Computed values

formula & symmetry & system & method & result \\
\hline
As$_2$O$_5$ & Fdd2, orthorhombic & -2.4% biaxial strain in the (100) plane & PBEsol & distance from As to its farthest first-shell neighbor 1.777 Å; out-of-plane strain ε$_⊥$ for the (100) orientation 1.972 % \\
Sc$_2$ZrAs$_2$S$_2$ & Pmmm, orthorhombic & -1.5% biaxial strain in the (010) plane & PBEsol & distance from As to its farthest first-shell neighbor 2.646 Å; out-of-plane strain ε$_⊥$ for the (010) orientation 0.378 % \\
ordered MnP$_{0.5}$As$_{0.5}$ & Pmc2$_1$, orthorhombic & +1.5% biaxial strain in the (001) plane & PBE & distance from As to its farthest first-shell neighbor 2.475 Å; out-of-plane strain ε$_⊥$ for the (001) orientation -0.915 % \\
MnP-type FeAs & Pnma, orthorhombic & -1.5% biaxial strain in the (100) plane & PBEsol & distance from As to its farthest first-shell neighbor 2.433 Å; out-of-plane strain ε$_⊥$ for the (100) orientation 1.253 % \\